Calculated properties

With TM, we obtain for a 2D sheet of α-ZrNCl in Pmmn (2 layers) an ionization potential of 6.51 eV.

Calculations on nitrogen substituting for arsenic in Ga4PAs2Sb in P-42m (1 in 8) with HSE06 hybrid DFT yield a computed widest gap near the Fermi level of 0.493 eV and a computed gap between filled and empty levels of 0.493 eV.

With SCAN+rVV10, we obtain for Cr2RhN in R3m a density of states within about 0.2 eV of the Fermi level of 0.869 states/eV per atom and a mean Fermi velocity of 2.729 10⁵ m/s.

With r2SCAN meta-GGA, we obtain for CaTl2Br4 in C2/m a mean electron effective mass of 0.54 electron masses.

With DFT-LDA, we obtain for the neutral sulfur vacancy (site 6 of 6) in PbCdS2 in P1 (24-atom cell) a computed widest gap near the Fermi level of 0.713 eV and a computed gap between filled and empty levels of 0.713 eV.

With HSE06 hybrid DFT, we obtain for Fe2PtPdNi2(110) surface in P4/mmm (11.1 Å film) a computed band gap of 0.00 eV.

Calculations on cadmium substituting for gallium (2-fold site) in SrNi2Ga9 in P6/mmm (1 in 18) with PET-OMAD-S (machine-learned potential) (remark: doubtful: the cell's symmetry or starting geometry may have kept it from a lower structure) yield a substitution energy of 0.54 eV.

With MACE-MPA-0+D3(BJ) (machine-learned potential), we obtain for Y2V2O7 in C2/m a volume of 14.7 Å³ per atom.

With HSE06 hybrid DFT, we obtain for ScPd4As2(001) surface in P42/mnm (8.0 Å film) (remark: doubtful: it includes the strain energy of another functional's geometry) a surface energy of 1.21 J/m².

Calculations on Mn2ZrWO8(100) surface in Cmmm (9.7 Å film) with PBEsol+DMFT (remark: not the ground state) yield a largest lasting moment of a d shell in the paramagnet of 4.747 μB and a largest instantaneous moment of a d shell of 4.774 μB.

With MACE-MPA-0 (machine-learned potential), we obtain for Y4Cu3AgSe8 in P3m1 a formation energy of -1.22 eV per atom.

Calculations on Sb4P2TeS3 in Cm with MS-B86bl (remark: doubtful: it includes the strain energy of another functional's geometry) yield a formation energy of -0.03 eV per atom.

Calculations on Pd6AuSn12 in R-3 with r2SCAN meta-GGA yield a lattice constant a of 12.00 Å and a lattice constant c of 10.97 Å.

Calculations on a neutral Ca vacancy in Ca2Pd2Cu4P5 in I4/mmm (26-atom cell, from the pure elements) with MS0 (remark: doubtful: it includes the strain energy of another functional's geometry) yield a formation energy of 2.97 eV.

With v2-sregTM, we obtain for hafnium substituting for scandium (11-fold site) in Sc6RuTe2 in P31m (1 in 18) a density of states within about 0.4 eV of the Fermi level of 0.896 states/eV per atom.

With vdW-DF3-opt1, we obtain for RuRhAlSi in F-43m (remark: doubtful: it includes the strain energy of another functional's geometry) a formation energy of -0.78 eV per atom.

Calculations on Fe5Al3 in Im-3m with rMS-RPBEl yield a density of states within about 0.4 eV of the Fermi level of 0.909 states/eV per atom, a spin polarisation near the Fermi level of -28.89 % and a largest spin moment on one atom of 2.215 μB.

With PET-OMat-S (machine-learned potential), we obtain for Zr6Co3RuSn6 in P-6 a shear modulus (Hill average) of 47.37 GPa, a Young's modulus (Hill average) of 124.5 GPa, a highest zone-centre vibration of the computed cell of 210.8 cm⁻¹, an energy of mixing from Zr3Co2Sn3 and Zr3Ru2Sn3 in the P-62m structure of 2.578 meV/atom, a Poisson's ratio (Hill average) of 0.315 and a longitudinal speed of sound in a polycrystal of 4.639 km/s.

With PBEsol+SOC, we obtain for scheelite-type GdVO4(001) surface (5.6 Å film) a net magnetic moment of 1.16 μB per atom.

Calculations on a neutral Li vacancy in LiHSe in Cc (72-atom cell) with DFT-LDA (remark: doubtful) yield a net spin moment of the cell of 0.102 μB and a largest spin moment on one atom of 0.020 μB.

With DFT (PBEsol), we obtain for In2NP in Pmm2 a computed gap between filled and empty levels of 0.000 eV.

With TM, we obtain for Ta2NbP3(10-10) surface in R32 (9.9 Å film) (remark: doubtful: the average over energy may be far from the value at the Fermi level itself, and can even change the other way) a density of states within about 0.2 eV of the Fermi level of 0.523 states/eV per atom.

With HSE06 hybrid DFT, we obtain for Zr4NiGa(101) surface in P4/mcc (6.1 Å film) a density of states within about 0.2 eV of the Fermi level of 0.762 states/eV per atom.

Calculations on neutral antisite hafnium on the vanadium sublattice (site 2 of 2) in HfV3C4 in R-3m (32-atom cell) with r²SCAN+SOC yield a density of states within about 0.4 eV of the Fermi level of 0.423 states/eV per atom.